{"formula": "Co4MnTa", "sg": "F-43m, #216", "case": "(110) surface plane", "xc": "r2SCAN meta-GGA", "specific surface energy [J/m2]": 2.73}
{"formula": "YCo2Ge2", "sg": "I4/mmm", "case": "(001) surface", "xc": "r2SCAN meta-GGA", "specific surface energy [J/m2]": 1.45}
{"formula": "C40 TaSi2", "case": "(11-21) surface plane", "xc": "r2SCAN+rVV10", "specific surface energy [J/m2]": 2.37}
{"formula": "RuC4O4", "sg": "Ibam, #72", "case": "(110) surface plane", "xc": "r2SCAN+rVV10", "specific surface energy [J/m2]": 0.09}
{"formula": "Sr3CaO4", "sg": "Cmmm", "case": "(201) surface", "xc": "r2SCAN meta-GGA", "specific surface energy [J/m2]": 0.63}
{"formula": "ScCuAs2O7", "sg": "C2, #5", "case": "(11-1) surface plane", "xc": "r2SCAN meta-GGA", "remark": "may be polar", "specific surface energy [J/m2]": 0.67}
{"formula": "Ti2Zr", "sg": "P6/mmm, #191", "case": "(11-20) surface plane", "xc": "r2SCAN meta-GGA", "specific surface energy [J/m2]": 1.93}
{"formula": "CdMg3O4", "sg": "Pmn21, #31", "case": "(110) surface plane", "xc": "r2SCAN meta-GGA", "specific surface energy [J/m2]": 1.35}
{"formula": "TiLiO2", "sg": "I41/amd, #141", "case": "(100) surface plane", "xc": "r2SCAN+rVV10", "specific surface energy [J/m2]": 1.33}
{"formula": "PtTi2", "sg": "Fd-3m, #227", "case": "(211) surface plane", "xc": "r2SCAN meta-GGA", "specific surface energy [J/m2]": 2.22}
{"formula": "Na4SiO4", "sg": "P-1, #2", "case": "(101) surface plane", "xc": "r2SCAN meta-GGA", "specific surface energy [J/m2]": 0.60}
{"formula": "AlTi3C2", "sg": "P63/mmc, #194", "case": "(10-10) surface plane", "xc": "r2SCAN meta-GGA", "specific surface energy [J/m2]": 2.15}
{"formula": "OsRu2V5", "sg": "I4/mmm, #139", "case": "(114) surface plane", "xc": "r2SCAN+rVV10", "specific surface energy [J/m2]": 3.35}
{"formula": "Tm3PbC", "sg": "Pm-3m", "case": "(210) surface", "xc": "r2SCAN meta-GGA", "specific surface energy [J/m2]": 1.43}
{"formula": "B2 ScMg", "sg": "Pm-3m", "case": "(100) surface", "xc": "r2SCAN meta-GGA", "specific surface energy [J/m2]": 1.12}
{"formula": "PbSnS3", "sg": "Pnma", "case": "(001) surface", "xc": "r2SCAN+rVV10", "specific surface energy [J/m2]": 0.31}